DFT results

amorphous Zn74Si26 oxide was studied in r2SCAN+rVV10 (remark: a learned potential made the glass), where its specific heat capacity in the harmonic approximation at 100 K equals 0.249 J g⁻¹ K⁻¹, its specific heat capacity in the harmonic approximation at 150 K equals 0.353 J g⁻¹ K⁻¹, its specific heat capacity in the harmonic approximation at 200 K equals 0.434 J g⁻¹ K⁻¹, its specific heat capacity in the harmonic approximation at 250 K equals 0.495 J g⁻¹ K⁻¹, its specific heat capacity in the harmonic approximation at 300 K equals 0.543 J g⁻¹ K⁻¹ and its specific heat capacity in the harmonic approximation at 400 K equals 0.607 J g⁻¹ K⁻¹.
a-(SiO$_2$)$_{0.866}$(MgO)$_{0.103}$(P$_2$O$_5$)$_{0.031}$ was studied in r2SCAN+rVV10 (remark: a learned potential made the glass), where its specific heat capacity in the harmonic approximation at 500 K equals 0.977 J g⁻¹ K⁻¹ and its specific heat capacity in the harmonic approximation at 600 K equals 1.04 J g⁻¹ K⁻¹.
Within r2SCAN+rVV10, a-(HfO$_2$)$_{0.947}$(Nb$_2$O$_5$)$_{0.053}$ (remark: a learned potential made the glass) is found to have a specific heat capacity in the harmonic approximation at 500 K of 0.335 J g⁻¹ K⁻¹ and a specific heat capacity in the harmonic approximation at 600 K of 0.346 J g⁻¹ K⁻¹.
Within r2SCAN+rVV10, a-Ge$_{27}$As$_{20}$Te$_{53}$ (at.%) (remark: a learned potential made the glass) is found to have a specific heat capacity in the harmonic approximation at 500 K of 0.241 J g⁻¹ K⁻¹ and a specific heat capacity in the harmonic approximation at 600 K of 0.242 J g⁻¹ K⁻¹.
a-Si$_{91}$H$_9$ (ρ = 2.272 g/cm³) was studied in r2SCAN+rVV10 (remark: a learned potential made the glass), where its specific heat capacity in the harmonic approximation at 500 K equals 0.867 J g⁻¹ K⁻¹ and its specific heat capacity in the harmonic approximation at 600 K equals 0.892 J g⁻¹ K⁻¹.
a-(Ta$_2$O$_5$)$_{0.415}$(Al$_2$O$_3$)$_{0.211}$(GeO$_2$)$_{0.374}$ was studied in r2SCAN+rVV10 (remark: a learned potential made the glass), where its specific heat capacity in the harmonic approximation at 500 K equals 0.447 J g⁻¹ K⁻¹ and its specific heat capacity in the harmonic approximation at 600 K equals 0.466 J g⁻¹ K⁻¹.
amorphous Sn57Ga23Ge20 oxide was studied in r2SCAN+rVV10 (remark: a learned potential made the glass), where its specific heat capacity in the harmonic approximation at 100 K equals 0.170 J g⁻¹ K⁻¹, its specific heat capacity in the harmonic approximation at 150 K equals 0.256 J g⁻¹ K⁻¹, its specific heat capacity in the harmonic approximation at 200 K equals 0.323 J g⁻¹ K⁻¹, its specific heat capacity in the harmonic approximation at 250 K equals 0.375 J g⁻¹ K⁻¹, its specific heat capacity in the harmonic approximation at 300 K equals 0.413 J g⁻¹ K⁻¹ and its specific heat capacity in the harmonic approximation at 400 K equals 0.464 J g⁻¹ K⁻¹.
Within r2SCAN+rVV10, a-Te$_{50}$Se$_{50}$ (at.%) (remark: a learned potential made the glass) is found to have a specific heat capacity in the harmonic approximation at 500 K of 0.239 J g⁻¹ K⁻¹ and a specific heat capacity in the harmonic approximation at 600 K of 0.240 J g⁻¹ K⁻¹.
Within r2SCAN+rVV10, amorphous Ga13Se87 (remark: a learned potential made the glass) is found to have a specific heat capacity in the harmonic approximation at 500 K of 0.315 J g⁻¹ K⁻¹ and a specific heat capacity in the harmonic approximation at 600 K of 0.317 J g⁻¹ K⁻¹.
Within r2SCAN+rVV10, amorphous Nb67Ta33 oxide (remark: a learned potential made the glass) is found to have a specific heat capacity in the harmonic approximation at 100 K of 0.168 J g⁻¹ K⁻¹, a specific heat capacity in the harmonic approximation at 150 K of 0.250 J g⁻¹ K⁻¹, a specific heat capacity in the harmonic approximation at 200 K of 0.314 J g⁻¹ K⁻¹, a specific heat capacity in the harmonic approximation at 250 K of 0.362 J g⁻¹ K⁻¹, a specific heat capacity in the harmonic approximation at 300 K of 0.398 J g⁻¹ K⁻¹ and a specific heat capacity in the harmonic approximation at 400 K of 0.446 J g⁻¹ K⁻¹.
Within r2SCAN, Fe$_{63}$Co$_{13}$Ti$_{10}$B$_{14}$ metallic glass (at.%) (remark: a learned potential made the glass) is found to have a specific heat capacity in the harmonic approximation at 100 K of 0.241 J g⁻¹ K⁻¹, a specific heat capacity in the harmonic approximation at 150 K of 0.336 J g⁻¹ K⁻¹, a specific heat capacity in the harmonic approximation at 200 K of 0.391 J g⁻¹ K⁻¹, a specific heat capacity in the harmonic approximation at 250 K of 0.423 J g⁻¹ K⁻¹, a specific heat capacity in the harmonic approximation at 300 K of 0.444 J g⁻¹ K⁻¹ and a specific heat capacity in the harmonic approximation at 400 K of 0.468 J g⁻¹ K⁻¹.
a-(ZnO)$_{0.403}$(Ga$_2$O$_3$)$_{0.195}$(In$_2$O$_3$)$_{0.148}$(ZrO$_2$)$_{0.255}$ was studied in r2SCAN+rVV10 (remark: a learned potential made the glass), where its specific heat capacity in the harmonic approximation at 100 K equals 0.199 J g⁻¹ K⁻¹, its specific heat capacity in the harmonic approximation at 150 K equals 0.291 J g⁻¹ K⁻¹, its specific heat capacity in the harmonic approximation at 200 K equals 0.361 J g⁻¹ K⁻¹, its specific heat capacity in the harmonic approximation at 250 K equals 0.412 J g⁻¹ K⁻¹, its specific heat capacity in the harmonic approximation at 300 K equals 0.449 J g⁻¹ K⁻¹ and its specific heat capacity in the harmonic approximation at 400 K equals 0.495 J g⁻¹ K⁻¹.
a-Sb$_{37}$Te$_{63}$ (at.%) was studied in r2SCAN+rVV10 (remark: a learned potential made the glass), where its specific heat capacity in the harmonic approximation at 500 K equals 0.197 J g⁻¹ K⁻¹ and its specific heat capacity in the harmonic approximation at 600 K equals 0.198 J g⁻¹ K⁻¹.
a-(ZnO)$_{0.622}$(GeO$_2$)$_{0.267}$(In$_2$O$_3$)$_{0.111}$ was studied in r2SCAN+rVV10 (remark: a learned potential made the glass), where its specific heat capacity in the harmonic approximation at 500 K equals 0.533 J g⁻¹ K⁻¹ and its specific heat capacity in the harmonic approximation at 600 K equals 0.550 J g⁻¹ K⁻¹.
Within r2SCAN+rVV10, a-(In$_2$O$_3$)$_{0.477}$(SiO$_2$)$_{0.328}$(Ga$_2$O$_3$)$_{0.086}$(WO$_3$)$_{0.109}$ (remark: a learned potential made the glass) is found to have a specific heat capacity in the harmonic approximation at 500 K of 0.478 J g⁻¹ K⁻¹ and a specific heat capacity in the harmonic approximation at 600 K of 0.496 J g⁻¹ K⁻¹.
amorphous Co71Ta18Si11 was studied in r2SCAN (remark: a learned potential made the glass), where its specific heat capacity in the harmonic approximation at 100 K equals 0.178 J g⁻¹ K⁻¹, its specific heat capacity in the harmonic approximation at 150 K equals 0.236 J g⁻¹ K⁻¹, its specific heat capacity in the harmonic approximation at 200 K equals 0.267 J g⁻¹ K⁻¹, its specific heat capacity in the harmonic approximation at 250 K equals 0.284 J g⁻¹ K⁻¹, its specific heat capacity in the harmonic approximation at 300 K equals 0.294 J g⁻¹ K⁻¹ and its specific heat capacity in the harmonic approximation at 400 K equals 0.305 J g⁻¹ K⁻¹.
amorphous Ge8Se52Te40 was studied in r2SCAN+rVV10 (remark: a learned potential made the glass), where its specific heat capacity in the harmonic approximation at 500 K equals 0.251 J g⁻¹ K⁻¹ and its specific heat capacity in the harmonic approximation at 600 K equals 0.252 J g⁻¹ K⁻¹.
a-(SiO$_2$)$_{0.802}$(La$_2$O$_3$)$_{0.12}$(Al$_2$O$_3$)$_{0.078}$ was studied in r2SCAN+rVV10 (remark: a learned potential made the glass), where its specific heat capacity in the harmonic approximation at 500 K equals 0.723 J g⁻¹ K⁻¹ and its specific heat capacity in the harmonic approximation at 600 K equals 0.765 J g⁻¹ K⁻¹.
Within r2SCAN+rVV10, a-(Al$_2$O$_3$)$_{0.77}$(TiO$_2$)$_{0.23}$ (remark: a learned potential made the glass) is found to have a specific heat capacity in the harmonic approximation at 100 K of 0.220 J g⁻¹ K⁻¹, a specific heat capacity in the harmonic approximation at 150 K of 0.390 J g⁻¹ K⁻¹, a specific heat capacity in the harmonic approximation at 200 K of 0.541 J g⁻¹ K⁻¹, a specific heat capacity in the harmonic approximation at 250 K of 0.665 J g⁻¹ K⁻¹, a specific heat capacity in the harmonic approximation at 300 K of 0.763 J g⁻¹ K⁻¹ and a specific heat capacity in the harmonic approximation at 400 K of 0.897 J g⁻¹ K⁻¹.
Within r2SCAN, Fe$_{57}$Co$_{21}$B$_{17}$C$_5$ metallic glass (at.%) (remark: a learned potential made the glass) is found to have a specific heat capacity in the harmonic approximation at 500 K of 0.502 J g⁻¹ K⁻¹ and a specific heat capacity in the harmonic approximation at 600 K of 0.512 J g⁻¹ K⁻¹.
Within r2SCAN+rVV10, amorphous Zr51Si35Hf14 oxide (remark: a learned potential made the glass) is found to have a specific heat capacity in the harmonic approximation at 500 K of 0.564 J g⁻¹ K⁻¹ and a specific heat capacity in the harmonic approximation at 600 K of 0.589 J g⁻¹ K⁻¹.
Within r2SCAN+rVV10, amorphous Zn52Ga24Al17Zr7 oxide (remark: a learned potential made the glass) is found to have a specific heat capacity in the harmonic approximation at 100 K of 0.228 J g⁻¹ K⁻¹, a specific heat capacity in the harmonic approximation at 150 K of 0.333 J g⁻¹ K⁻¹, a specific heat capacity in the harmonic approximation at 200 K of 0.415 J g⁻¹ K⁻¹, a specific heat capacity in the harmonic approximation at 250 K of 0.477 J g⁻¹ K⁻¹, a specific heat capacity in the harmonic approximation at 300 K of 0.523 J g⁻¹ K⁻¹ and a specific heat capacity in the harmonic approximation at 400 K of 0.582 J g⁻¹ K⁻¹.
a-(SiO$_2$)$_{0.627}$(B$_2$O$_3$)$_{0.205}$(MgO)$_{0.169}$ was studied in r2SCAN+rVV10 (remark: a learned potential made the glass), where its specific heat capacity in the harmonic approximation at 100 K equals 0.296 J g⁻¹ K⁻¹, its specific heat capacity in the harmonic approximation at 150 K equals 0.454 J g⁻¹ K⁻¹, its specific heat capacity in the harmonic approximation at 200 K equals 0.588 J g⁻¹ K⁻¹, its specific heat capacity in the harmonic approximation at 250 K equals 0.702 J g⁻¹ K⁻¹, its specific heat capacity in the harmonic approximation at 300 K equals 0.798 J g⁻¹ K⁻¹ and its specific heat capacity in the harmonic approximation at 400 K equals 0.948 J g⁻¹ K⁻¹.
Within r2SCAN+rVV10, a-Ge$_{29}$Sb$_{18}$Se$_{53}$ (at.%) (remark: a learned potential made the glass) is found to have a specific heat capacity in the harmonic approximation at 100 K of 0.212 J g⁻¹ K⁻¹, a specific heat capacity in the harmonic approximation at 150 K of 0.249 J g⁻¹ K⁻¹, a specific heat capacity in the harmonic approximation at 200 K of 0.267 J g⁻¹ K⁻¹, a specific heat capacity in the harmonic approximation at 250 K of 0.276 J g⁻¹ K⁻¹, a specific heat capacity in the harmonic approximation at 300 K of 0.281 J g⁻¹ K⁻¹ and a specific heat capacity in the harmonic approximation at 400 K of 0.287 J g⁻¹ K⁻¹.
Within r2SCAN+rVV10, a-Si$_{57}$C$_{37}$H$_6$ (ρ = 2.329 g/cm³) (remark: a learned potential made the glass) is found to have a specific heat capacity in the harmonic approximation at 100 K of 0.207 J g⁻¹ K⁻¹, a specific heat capacity in the harmonic approximation at 150 K of 0.386 J g⁻¹ K⁻¹, a specific heat capacity in the harmonic approximation at 200 K of 0.543 J g⁻¹ K⁻¹, a specific heat capacity in the harmonic approximation at 250 K of 0.672 J g⁻¹ K⁻¹, a specific heat capacity in the harmonic approximation at 300 K of 0.773 J g⁻¹ K⁻¹ and a specific heat capacity in the harmonic approximation at 400 K of 0.912 J g⁻¹ K⁻¹.
Within r2SCAN+rVV10, amorphous Hf40Si37Al23 oxide (remark: a learned potential made the glass) is found to have a specific heat capacity in the harmonic approximation at 500 K of 0.510 J g⁻¹ K⁻¹ and a specific heat capacity in the harmonic approximation at 600 K of 0.535 J g⁻¹ K⁻¹.
Within r2SCAN+rVV10, amorphous La59Ti41 oxide (remark: a learned potential made the glass) is found to have a specific heat capacity in the harmonic approximation at 100 K of 0.188 J g⁻¹ K⁻¹, a specific heat capacity in the harmonic approximation at 150 K of 0.275 J g⁻¹ K⁻¹, a specific heat capacity in the harmonic approximation at 200 K of 0.338 J g⁻¹ K⁻¹, a specific heat capacity in the harmonic approximation at 250 K of 0.382 J g⁻¹ K⁻¹, a specific heat capacity in the harmonic approximation at 300 K of 0.414 J g⁻¹ K⁻¹ and a specific heat capacity in the harmonic approximation at 400 K of 0.454 J g⁻¹ K⁻¹.
a-(ZnO)$_{0.444}$(SnO$_2$)$_{0.386}$(In$_2$O$_3$)$_{0.17}$ was studied in r2SCAN+rVV10 (remark: a learned potential made the glass), where its specific heat capacity in the harmonic approximation at 100 K equals 0.181 J g⁻¹ K⁻¹, its specific heat capacity in the harmonic approximation at 150 K equals 0.262 J g⁻¹ K⁻¹, its specific heat capacity in the harmonic approximation at 200 K equals 0.323 J g⁻¹ K⁻¹, its specific heat capacity in the harmonic approximation at 250 K equals 0.368 J g⁻¹ K⁻¹, its specific heat capacity in the harmonic approximation at 300 K equals 0.401 J g⁻¹ K⁻¹ and its specific heat capacity in the harmonic approximation at 400 K equals 0.441 J g⁻¹ K⁻¹.
amorphous La47Al28Hf25 oxide was studied in r2SCAN+rVV10 (remark: a learned potential made the glass), where its specific heat capacity in the harmonic approximation at 100 K equals 0.159 J g⁻¹ K⁻¹, its specific heat capacity in the harmonic approximation at 150 K equals 0.230 J g⁻¹ K⁻¹, its specific heat capacity in the harmonic approximation at 200 K equals 0.283 J g⁻¹ K⁻¹, its specific heat capacity in the harmonic approximation at 250 K equals 0.323 J g⁻¹ K⁻¹, its specific heat capacity in the harmonic approximation at 300 K equals 0.352 J g⁻¹ K⁻¹ and its specific heat capacity in the harmonic approximation at 400 K equals 0.389 J g⁻¹ K⁻¹.
a-(HfO$_2$)$_{0.795}$(Nb$_2$O$_5$)$_{0.205}$ was studied in r2SCAN+rVV10 (remark: a learned potential made the glass), where its specific heat capacity in the harmonic approximation at 100 K equals 0.135 J g⁻¹ K⁻¹, its specific heat capacity in the harmonic approximation at 150 K equals 0.202 J g⁻¹ K⁻¹, its specific heat capacity in the harmonic approximation at 200 K equals 0.254 J g⁻¹ K⁻¹, its specific heat capacity in the harmonic approximation at 250 K equals 0.293 J g⁻¹ K⁻¹, its specific heat capacity in the harmonic approximation at 300 K equals 0.322 J g⁻¹ K⁻¹ and its specific heat capacity in the harmonic approximation at 400 K equals 0.360 J g⁻¹ K⁻¹.
amorphous Ta51Al49 oxide was studied in r2SCAN+rVV10 (remark: a learned potential made the glass), where its specific heat capacity in the harmonic approximation at 100 K equals 0.146 J g⁻¹ K⁻¹, its specific heat capacity in the harmonic approximation at 150 K equals 0.224 J g⁻¹ K⁻¹, its specific heat capacity in the harmonic approximation at 200 K equals 0.289 J g⁻¹ K⁻¹, its specific heat capacity in the harmonic approximation at 250 K equals 0.340 J g⁻¹ K⁻¹, its specific heat capacity in the harmonic approximation at 300 K equals 0.380 J g⁻¹ K⁻¹ and its specific heat capacity in the harmonic approximation at 400 K equals 0.434 J g⁻¹ K⁻¹.
a-C$_{70}$H$_{30}$ (ρ = 2.675 g/cm³) was studied in r2SCAN+rVV10 (remark: a learned potential made the glass; the glass is under strong stress), where its specific heat capacity in the harmonic approximation at 500 K equals 1.40 J g⁻¹ K⁻¹ and its specific heat capacity in the harmonic approximation at 600 K equals 1.64 J g⁻¹ K⁻¹.